Compound; Symmetry; Functional; Remark; Energy of mixing from Ge2N2O and Si2N2O in the Cc structure [meV/atom]
Ge₃N₄O₂Si; P1, No. 1; DFT (LDA); doubtful: it includes the strain energy of another functional's geometry; -5.003
SiGeN2O; P1; MACE-MPA-0 (machine-learned potential); -; 0.157